We ran LC-ωPBE on a Si dangling bond (backed by two C and one O) near the interface of SiO2 on 3C-SiC(001) (0.8 Å into the 3C-SiC from interface 1, total charge 0, reaction: Si• + H2O → Si-OH + H) (remark: one path at one site in one model; the bonds that change differ from those named; the products have a lower arrangement; not checked against measurements) and found that its energy of the final state relative to the neutral dangling bond alone and H2O in the gas is 1.48 eV. We ran LC-ωPBE on a Si dangling bond (backed by two O and one Si) near the interface of SiO2 on Si(111) (1.4 Å into the amorphous SiO2 from interface 1, total charge 0, reaction: Si• + H2O → Si-OH + H) (remark: one path at one site in one model; the bonds that change differ from those named; the released atom ends up bonded, not free; an end point may not be fully relaxed; the path dips below its end; only one step of a longer route, starting from an intermediate; not checked against measurements) and found that its energy of the final state relative to the neutral dangling bond alone and H2O in the gas is -0.96 eV.